Simulation summary

r2SCAN+rVV10 run on bare Cu(100) slab, Cl atom (bonded to B, and to Cu of the surface; one of 2 alike) of intact adsorbed BCl3, coverage 0.99 per nm² finished: interatomic distance between bonded Cl and B atoms = 1.85 angstrom, Cl(adsorbate)-Cu(surface) bond distance = 2.51 angstrom, height h above the top non-H atom of the adsorbate-free slab = 2.6 angstrom